Computed values

Cl-doped Σ11 (113)[1-10] symmetric tilt grain boundary in fcc Au, ground-state solute position, one solute per 0.71 nm² of boundary / r2SCAN meta-GGA / minimum Cl-Au distance from the solute 2.54 Å / Bader charge of solute Cl -0.44 e / V_Vor(Cl solute) 20.0 Å^3